HSE06 predicts that gold hopping between interstitial positions in ferroelectric orthorhombic hafnia (path: the lowest for long-range travel along one line, charge +3) (remark: not checked against measurements) has a migration energy barrier of 2.22 eV.
r2SCAN gives vacancy-mediated aluminum diffusion in molybdenum phosphide (MoP) (P6̄m2) (occupying the P lattice site, associated with a missing P atom) (remark: not checked against measurements; activation energies built on it missed their lab check) a migration barrier within the (001) plane of 1.95 eV, an upper bound on the migration barrier for three-dimensional diffusion of 4.76 eV and an energy of the highest solute–vacancy exchange transition state above the lowest-energy solute–vacancy pair of 1.27 eV.
PBEsol on r2SCAN geometries predicts that vacancy-mediated nickel diffusion in dimolybdenum carbide (Mo₂C) (Pbcn) (substituting for Mo, with an Mo vacancy partner, cell setting a < c < b) (remark: not checked against measurements; a lower path may be missing; activation energies built on it missed their lab check) has an energy barrier for migration parallel to [001] of 2.80 eV, an upper-bound migration barrier for diffusion in the (010) plane of 2.94 eV, an upper bound on the migration barrier for three-dimensional diffusion of 3.04 eV and an energy of the highest solute–vacancy exchange transition state above the lowest-energy solute–vacancy pair of 1.69 eV.
RPBE on r2SCAN geometries gives V_Hf migration in hafnium (Hf) (P6₃/mmc) (matrix self-diffusion) (remark: not checked against measurements) a migration barrier in all three dimensions of 0.99 eV.